- ZnVO3 (P-1), (001) surface, 15.0 Å film: r2SCAN E_vac − E_CBM 4.4 eV
- In3Bi3Se8 (R-3m): r2SCAN electronic density of states near the Fermi level (within about 0.4 eV) 0.241 states/eV per atom
- WBi2O6 (C2/m, No. 12): r2SCAN electron effective mass m* 2.68 mₑ
- Ti6CoCu (I4/mmm): PET-OMat-S (machine-learned potential) minimum optical phonon frequency ω_min at the Γ point (imaginary modes negative) 111.7 1/cm
- HgCd5S4Te2 (P1, No. 1), neutral missing sulfur atom (site 4 of 4), 24-atom cell, chemical potentials of the pure elements: HSE06 energy of formation 1.6 eV
- Ag2Cu5Al5 (P3m1), neutral Ag vacancy (next to 9 Ag and 3 Al), 48-atom cell: HISS electronic density of states near the Fermi level (within about 0.4 eV) 0.241 states/eV per atom
- La2Ni2Ga (P4/mbm), (100) surface, 3.6 Å film: r2SCAN+rVV10 electron work function 2.4 eV
- Ni6Pt2Ge3Si5 (Pm, No. 6), neutral missing silicon atom (site 4 of 5), supercell of 32 atoms: r2SCAN average outward displacement of the defect's nearest neighbors 0.083 Å, maximum atomic displacement in the host lattice 0.156 Å